{"compound": "RuNi5", "space_group": "#59", "method": "r2SCAN", "net spin moment [μB per atom]": 0.94}
{"compound": "Ni3AgCu4", "space_group": "#25", "method": "optPBE-vdW", "net spin moment [μB per atom]": 0.04}
{"compound": "Zr2VSi2(100) surface", "space_group": "#127", "system": "6.6 Å film", "method": "PBEsol", "net spin moment [μB per atom]": 0.48}
{"compound": "MnAl2", "space_group": "Fddd", "system": "(010) surface, 9.8 Å film", "method": "HSE06", "net spin moment [μB per atom]": 0.99}
{"compound": "VTaO4(001) surface", "space_group": "#14", "system": "7.5 Å film", "method": "HSE06", "net spin moment [μB per atom]": 0.33}
{"compound": "hexagonal CsVCl3", "space_group": "P63/mmc", "method": "r2SCAN", "remark": "not the ground state", "net spin moment [μB per atom]": 0.60}
{"compound": "CoNi4Cu3", "space_group": "P3m1", "system": "(11-20) surface, 4.9 Å film", "method": "r2SCAN", "net spin moment [μB per atom]": 0.59}
{"compound": "CoNiZnGe(110) surface", "space_group": "#216", "system": "8.1 Å film", "method": "HSE12s", "net spin moment [μB per atom]": 0.46}